Simulation summary

## Sc-Hf-Cu compound Sc2HfCu, (110) slab, approximately 9 Å thick, indexed in the unit cell of the ordered structure
PBEsol results
density of electronic states g(E) within roughly 0.2 eV on either side of the Fermi level: 1.192 states/eV per atom